cubic Li2AuBr in Fm-3m, #225 by DFT-PBEsol (remark: without LO-TO splitting) → highest-frequency Γ mode without LO–TO splitting 234 cm⁻¹
orthorhombic BeSiN2 in Pna2_1, #33 by DFT-HSE06 (remark: without LO-TO splitting) → highest-frequency Γ mode without LO–TO splitting 964 cm⁻¹